DFT results

DFT (PBEsol) gives an AgMnSe2(11-20) slab (space group R3m, rhombohedral) (film thickness 7.3 Å) (remark: not the ground state) a largest spin moment on one atom of 3.728 μB.
hybrid DFT (HSE06) gives a ScVO3(0001) slab (space group R-3, rhombohedral) (film thickness 9.3 Å) a largest spin moment on one atom of 1.647 μB.
DFT (PBEsol) gives the (11-20) surface of PbMn2Cl6 (space group P-31m) (12.9 Å film) (remark: doubtful: the result may have an error that comes from the set-up or the analysis) a largest spin moment on one atom of 4.403 μB.
BLYP gives a tetragonal SFRO(100) slab (film thickness 5.5 Å) a largest spin moment on one atom of 3.165 μB.
DFT (PBEsol) predicts that a EuFCl(100) slab (space group P4/nmm, tetragonal) (film thickness 8.0 Å) has a largest spin moment on one atom of 6.794 μB.
r²SCAN+D4 gives the O_{Cl} defect in K4HClBr2 (space group P2/m, monoclinic) (1 out of 4) (remark: doubtful: differences from other cells or methods may come from unequal k-meshes, smearings or other settings) a largest spin moment on one atom of 0.967 μB.
r²SCAN+SOC predicts that M-type gadolinium tantalate has a largest spin moment on one atom of 6.699 μB and a largest orbital moment on one atom, in size of 0.007 μB.
DFT (PBEsol) gives MnGa2S4 (space group I-4) a largest spin moment on one atom of 4.145 μB.
hybrid DFT (HSE06) gives a europium(II) iodide(100) slab (space group Pnma, orthorhombic) (film thickness 12.1 Å) a largest spin moment on one atom of 6.985 μB.
HISS gives Cr2HfZrN4 (space group R3m, rhombohedral) a largest spin moment on one atom of 2.561 μB.
rVV10 gives a freestanding sheet of ZrVTe4 (space group P2/m, monoclinic) (1L nanosheet) a largest spin moment on one atom of 1.549 μB.
hybrid DFT (HSE06) gives the Mn_{Ni} defect (site 1 of 2) in BaNi4O8 (space group R-3m, rhombohedral) (1 out of 8) (remark: doubtful: the cells may be in different spin or electronic states, so their differences needn't come from the stated change) a largest spin moment on one atom of 2.740 μB.